PBEsol on HSE06 geometries predicts that Hg on Al's site in wurtzite AlN (P63mc) (charge 0, spin 1/2, about C3v symmetry, nucleus: Al with 4 N at 1.87 to 1.89 Å, 1.89 Å from the atom with the most spin, mean of 3 alike) (remark: the isotropic part lacks core polarization) has an isotropic hyperfine parameter a for ²⁷Al of -14.1 MHz and a ²⁷Al anisotropic hyperfine constant b (A∥ = a + 2b) of 0.43 MHz.